Simulation summary

## Ni2TeS2 (space group P-3, No. 147)
r²SCAN+rVV10 results
ΔHf: -0.38 eV atom⁻¹

## AlBe4Fe (space group F-43m, No. 216)
r²SCAN results
atomic volume: 9.1 A^3/atom

## TiAlScO5 (space group P2_1/c, No. 14)
PET-MAD, harmonic, on a structure that the potential relaxed and DFT didn't results
minimum optical mode frequency at Γ from a machine-learning force field (MLFF, imaginary modes negative): 140 cm^-1
highest Γ-point phonon frequency without LO-TO splitting (machine-learning potential): 823 cm^-1
phonon ω_min over cell-doubling q (ML potential, < 0 if imaginary): 82 cm^-1
imaginary soft-mode frequency from an ML potential (most negative value, 0 if none): 0 cm^-1
maximum phonon frequency (machine-learning potential): 895 cm^-1
first moment of the normalised phonon DOS from a machine-learned potential: 411 cm^-1

## AgCoGe (space group I4/mmm, No. 139)
r²SCAN results
remark: the magnetic order is undecided
net magnetization: 0.00 μB/atom

## half-Heusler MnCoTe
r²SCAN results
largest atomic magnetic moment: 3.75 μ_B
saturation magnetization: 0.93 T
abs(P(EF)): 100 %
energy of the lowest non-ferromagnetic order relative to the ferromagnetic state: 34 meV per magnetic atom

## TiSi2O5 (space group P-1, No. 2)
r²SCAN results
ΔHf: -2.91 eV atom⁻¹

## Al3MnTh2(11-20) surface (space group P6_3/mmc, No. 194)
r²SCAN results
surface formation energy: 1.48 J/m2

## CrRhS3 (space group P21/m)
r²SCAN+rVV10 results
ΔHf: -0.82 eV atom⁻¹

## MnO2 (space group I4/m)
a study of an altermagnet's splitting in HSE06 (with r²SCAN's k-mesh correction) results
remark: from a coarse k-mesh
mean AM spin splitting at the HSE06 level: 0.086 eV

## CrTi15C13 (space group R3m, No. 160)
GGA-PBEsol results
shear modulus: 143 GPa
Young's modulus (Y): 349 GPa

## Th2N2Se (space group P-3m1, No. 164)
r²SCAN results
shear modulus: 63 GPa
Young's modulus (Y): 162 GPa

## MnKC4Sb (space group Immm, No. 71)
r²SCAN results
net magnetization: 0.00 μB/atom

## HgGe2Bi2 (space group I4_1/amd, No. 141)
r²SCAN+rVV10 results
ΔHf: 0.23 eV atom⁻¹

## half-Heusler BiNiY (space group F-43m, No. 216)
r²SCAN, harmonic results
r2SCAN frequency of the lowest optical mode at Γ (negative values denote imaginary frequencies): 148 cm^-1
highest zone-centre mode frequency from r²SCAN, neglecting LO–TO splitting: 180 cm^-1
ω_min at cell-doubling q-points (r2SCAN, negative if imaginary): 73 cm^-1
largest imaginary phonon frequency (r2SCAN, given as negative, 0 if none): 0 cm^-1
highest phonon frequency calculated with r2SCAN: 195 cm^-1
avg. phonon freq. (DFT, r2SCAN): 134 cm^-1

## ZnVC (space group C2/m, No. 12)
r²SCAN results
ΔHf: -0.32 eV atom⁻¹

## Sn2(PO4)Cl (tin(II) chloride phosphate) (space group P2_1, No. 4)
r²SCAN+rVV10 results
ΔHf: -1.89 eV atom⁻¹